Simulation summary

At the DFT-PBEsol level, the (110) facet of Pd4Cu5 [I4/mmm, No. 139] (thickness t = 5.7 Å) shows a surface energy of 1.8 J/m^2.

At the MACE-MPA-0 (machine-learned potential) level, the (100) surface of MoCo2Pt [I-4m2] (3.7 Å film) shows a surface energy of 2.4 J/m^2.